Calculated properties

[PBEsol+DMFT at 600 K with a fixed double counting, paramagnetic] Co3In2Ge2 (Immm): gap in the paramagnetic DMFT spectral function = 0.0 eV, DMFT mass renormalization = 1.54, DMFT-calculated electronic heat capacity coefficient per f.u. = 18.6 mJ/(mol K²), highest DMFT-calculated instantaneous local moment along the quantization axis = 1.39 Bohr magnetons, maximum persistent local magnetic moment along one axis in the paramagnetic state (DMFT) = 0.27 Bohr magnetons